- CuTi5 (100) [Cmmm, no. 65], 4.0 Å film: r²SCAN mean distance to the nearest neighbour 2.609 Å, distance between the film's outermost nuclei 2.304 Å, shortest distance between two atoms 2.592 Å
- Ru3NbTi2, (110) slab, about 9 Å thick ({110} on the underlying cubic axes), with Co for the outermost Ru: PBEsol mean distance to the nearest neighbour 2.505 Å, height between the outermost atoms 6.556 Å, distance from a replaced site to the nearest atom of the rest of the film 2.363 Å
- TiAl2 [Pmmn], (010) surface, 7.5 Å film: r²SCAN mean distance to the nearest neighbour 2.755 Å, distance between the film's outermost nuclei 5.672 Å, shortest distance between two atoms 2.741 Å
- Ti6In2N [Fm-3m], (111) surface, 19.1 Å film: r²SCAN mean distance to the nearest neighbour 2.283 Å, distance between the film's outermost nuclei 17.50 Å, shortest distance between two atoms 2.044 Å
- Pt5Rh4 (110) [I4/mmm, no. 139], 11.6 Å film: r²SCAN mean distance to the nearest neighbour 2.688 Å, distance between the film's outermost nuclei 9.572 Å, shortest distance between two atoms 2.661 Å
- diyttrium triselenide (Y2Se3) [R-3c, no. 167], (10-11) face, 5.9 Å film: HSE06 mean distance to the nearest neighbour 2.758 Å, distance between the film's outermost nuclei 3.765 Å, shortest distance between two atoms 2.702 Å
- Ga2BAs3 (100) [I-4m2, no. 119], 5.6 Å film: r²SCAN mean distance to the nearest neighbour 2.268 Å, distance between the film's outermost nuclei 4.490 Å, shortest distance between two atoms 2.031 Å
- wolframite-type ferrous molybdate (001), 4.9 Å film: r²SCAN mean distance to the nearest neighbour 1.794 Å, distance between the film's outermost nuclei 4.340 Å, shortest distance between two atoms 1.762 Å
- RhPCl2 [P3m1, no. 156], atomically thin sheet, 3 layers: HSE06+D3 mean distance to the nearest neighbour 2.198 Å, height between the outermost atoms 19.95 Å, mean spacing of the layers 7.684 Å
- NiRu4Hf5 (110) [P4/mmm, no. 123], 9.0 Å film: r²SCAN mean distance to the nearest neighbour 2.677 Å, distance between the film's outermost nuclei 6.941 Å, shortest distance between two atoms 2.570 Å
- Pd2LaMgGe2, (10-10) slab, about 8 Å thick (on the ordered crystal's own axes), with Pt for the outermost Pd: PBEsol mean distance to the nearest neighbour 2.584 Å, height between the outermost atoms 6.310 Å, distance from a replaced site to the nearest atom of the rest of the film 2.420 Å
- AlAu (010) [Pnma, no. 62], 8.8 Å film: r²SCAN mean distance to the nearest neighbour 2.539 Å, distance between the film's outermost nuclei 6.869 Å, shortest distance between two atoms 2.503 Å
- CdK2CsF5 (010) [Immm, no. 71], 9.6 Å film: HSE06 mean distance to the nearest neighbour 2.390 Å, distance between the film's outermost nuclei 8.918 Å, shortest distance between two atoms 2.202 Å
- Zn5Sc4Ca (101) [P4/mmm, no. 123], 6.6 Å film: r²SCAN mean distance to the nearest neighbour 2.802 Å, distance between the film's outermost nuclei 5.812 Å, shortest distance between two atoms 2.673 Å
- SnZnCs2Te4 (100) [I-42m, no. 121], 13.5 Å film: HSE06 mean distance to the nearest neighbour 2.976 Å, distance between the film's outermost nuclei 12.11 Å, shortest distance between two atoms 2.711 Å
- Hf2NiGe2 [C2/m], (010) surface, 5.9 Å film: r²SCAN mean distance to the nearest neighbour 2.510 Å, distance between the film's outermost nuclei 4.494 Å, shortest distance between two atoms 2.229 Å
- Ni4CaSb2 (100) [P42/mnm, no. 136], 11.3 Å film: r²SCAN mean distance to the nearest neighbour 2.502 Å, distance between the film's outermost nuclei 11.33 Å, shortest distance between two atoms 2.297 Å
- TaPd [P4/nmm], (110) surface, 7.0 Å film: r²SCAN mean distance to the nearest neighbour 2.638 Å, distance between the film's outermost nuclei 4.679 Å, shortest distance between two atoms 2.614 Å
- Nb3Ti3Ge2Si (10-10) [P-62m, no. 189], 5.9 Å film: r²SCAN mean distance to the nearest neighbour 2.573 Å, distance between the film's outermost nuclei 4.318 Å, shortest distance between two atoms 2.494 Å
- InPtRh2 (100) [I4/mmm, no. 139], 8.0 Å film: r²SCAN mean distance to the nearest neighbour 2.705 Å, distance between the film's outermost nuclei 6.434 Å, shortest distance between two atoms 2.670 Å
- PtLa3Te2 (100) [I4/mmm, no. 139], 4.5 Å film: r²SCAN mean distance to the nearest neighbour 2.903 Å, distance between the film's outermost nuclei 3.106 Å, shortest distance between two atoms 2.737 Å
- Mo4TaTi (100) [Cmmm, no. 65], 4.4 Å film: r²SCAN mean distance to the nearest neighbour 2.562 Å, distance between the film's outermost nuclei 2.148 Å, shortest distance between two atoms 2.507 Å
- Sc2SiS, (11-20) slab, about 7 Å thick ({110} on the underlying cubic axes), with Y for the outermost Sc: PBEsol mean distance to the nearest neighbour 2.610 Å, height between the outermost atoms 6.150 Å, distance from a replaced site to the nearest atom of the rest of the film 2.575 Å
- NbNi [P4/mmm], (110) surface, 5.7 Å film: r²SCAN mean distance to the nearest neighbour 2.621 Å, distance between the film's outermost nuclei 3.881 Å, shortest distance between two atoms 2.573 Å
- MgZn2Te3 [Cmc21], (110) surface, 12.8 Å film: HSE06 mean distance to the nearest neighbour 2.649 Å, distance between the film's outermost nuclei 12.47 Å, shortest distance between two atoms 2.569 Å
- RuNbZrC (11-20) [P-6m2, no. 187], 7.8 Å film: r²SCAN mean distance to the nearest neighbour 2.271 Å, distance between the film's outermost nuclei 6.470 Å, shortest distance between two atoms 2.111 Å
- Nb5Se4 (101) [I4/m, no. 87], 6.4 Å film: r²SCAN mean distance to the nearest neighbour 2.593 Å, distance between the film's outermost nuclei 5.290 Å, shortest distance between two atoms 2.516 Å
- Hg3Cd2S2Te3 (11-20) [R3m, no. 160], 8.8 Å film: r²SCAN mean distance to the nearest neighbour 2.631 Å, distance between the film's outermost nuclei 7.731 Å, shortest distance between two atoms 2.477 Å
- Pb2Cd2SnSe5 [R-3m], (11-20) surface, 4.2 Å film: r²SCAN mean distance to the nearest neighbour 2.704 Å, distance between the film's outermost nuclei 2.138 Å, shortest distance between two atoms 2.658 Å
- ordered Cd0.5Hg0.5S (100) [P-4m2, no. 115], 18.6 Å film: HSE06 mean distance to the nearest neighbour 2.519 Å, distance between the film's outermost nuclei 17.03 Å, shortest distance between two atoms 2.459 Å
- AuPd3Sb8 (0001) [R-3, no. 148], 11.3 Å film: r²SCAN mean distance to the nearest neighbour 2.702 Å, distance between the film's outermost nuclei 10.66 Å, shortest distance between two atoms 2.635 Å
- AgMgCl3 (10-11) [R-3, no. 148], 10.7 Å film: r²SCAN mean distance to the nearest neighbour 2.445 Å, distance between the film's outermost nuclei 10.60 Å, shortest distance between two atoms 2.356 Å